r²SCAN-D4//PBE0-D3(BJ) run on gaseous NiCl2(CO) (remark: a ground state's spin is unsure) finished: energy of the BS singlet above the triplet = 12.9 kJ/mol